Computed values

When Li$_3$Ti$_3$Ir$_3$SnSi$_2$ (Imm2, no. 44) (+2.25% (100) biaxial strain, out-of-plane dimension fixed) is calculated with HSE, the mean distance to the nearest neighbour is 2.575 Å, the shortest distance from Si to its first shell of neighbours is 2.600 Å and the longest distance from Si to its first shell of neighbours is 2.671 Å. We ran r²SCAN on Ga$_2$Al$_2$N$_3$P (P3m1, no. 156) (uniaxially strained by +1.6% along [1-100]) and found that its computed band gap is 0.0 eV. We ran r2SCAN+D3(BJ)-ATM on Al$_2$Si$_2$O$_7$ (C2/m, no. 12) and found that its mean electronic relative permittivity is 2.890 and its long-wavelength refractive index (mean over directions) is 1.700. When Al2Si2O7 (high-pressure phase) is measured, the refractive index is 1.757 (at 589 nm, mean index, synthesised above about 100 kbar, possible OH content). When WVSe$_2$Te$_2$ (P3m1, no. 156) is calculated with r2SCAN+rVV10, the density of states within about 0.2 eV of the Fermi level is 0.144 states/eV per atom, the spin polarisation near the Fermi level is 26.16 % and the largest spin moment on one atom is 1.125 μB. When SrMgInAl$_2$ (Imm2, no. 44) is calculated with HISS, the density of states within about 0.2 eV of the Fermi level is 0.214 states/eV per atom. When CaZnGe (P6$_3$/mmc, no. 194) is calculated with optB88-vdW, the density of states within about 0.2 eV of the Fermi level is 0.197 states/eV per atom. When CsPbBiBr$_6$ (P312, no. 149) (using the CsPbBiCl$_6$ cell parameters) is calculated with HISS, the computed band gap is 4.1 eV. When γ''-NbNi$_3$ is calculated with HSE (remark: without LO-TO splitting), the top optical phonon is 252 cm⁻¹. We ran HSE on MgCd7SSe7 (P3m1) and found that its computed smallest direct gap is 1.678 eV. We ran HSE on Ba$_2$PdCuSb$_2$ (P-6m2, no. 187) and found that its density of states within about 0.2 eV of the Fermi level is 0.217 states/eV per atom, its shear modulus (Hill average) is 25.43 GPa, its Young's modulus (Hill average) is 65.22 GPa, its elastic constant C11 is 95.58 GPa, its elastic constant C12 is 51.45 GPa and its elastic constant C13 is 23.63 GPa. When Li$_2$TiF$_6$ (P-31m, no. 162) is calculated with GGA-PBEsol, the shear modulus (Hill average) is 39.23 GPa, the Young's modulus (Hill average) is 97.02 GPa, the elastic constant C11 is 104.0 GPa, the elastic constant C12 is 30.47 GPa and the elastic constant C13 is 39.96 GPa. We ran r²SCAN on AlGaSTe$_2$ (Cc, no. 9) and found that its hole mass (harmonic mean over directions) is 0.533 m_e, its highest zone-centre vibration of the computed cell is 466.5 cm⁻¹ and its energy of mixing from Ga2STe2 and Al2STe2 in the Imm2 structure is 2.600 meV/atom. We ran GGA-PBEsol on LaCuNiP$_2$ (I-4m2, no. 119) (remark: without LO-TO splitting) and found that its top optical phonon is 315 cm⁻¹. We ran EAM (force field) on NiAu$_3$ (P4/mmm, no. 123) (under biaxial strain of -3% in the (001) plane) and found that its energy relative to the unstrained cell is 8.530 meV/atom and its mean in-plane stress, positive in tension is -3.252 GPa. When NbIrIn (P-62m, no. 189) is calculated with GGA-PBEsol, the energy of formation is -0.3 eV per atom. When Ba$_2$Rh$_2$Zn (R-3m, no. 166) is calculated with r²SCAN, the density of states within about 0.2 eV of the Fermi level is 0.669 states/eV per atom.